First-principles data

Q: What does r2SCAN meta-GGA give for an O atom (bonded to 3 In; 3.95 Å from the defect) at an O vacancy (charge 0; the missing O was bonded to 2 In and 1 Ga; nearest metals Ga at 1.9 Å, In at 1.9 Å, In at 2.4 Å, Zn at 3.3 Å and Zn at 3.4 Å) in amorphous InGaZnO$_4$ with a low mass density of 4.75 g cm⁻³ (remark: such values missed their lab check; a learned potential made the glass; the structure isn't a minimum in HSE06)?
A: The ¹⁷O quadrupolar coupling constant C_Q is 5.37 MHz and the EFG asymmetry parameter η is 0.32.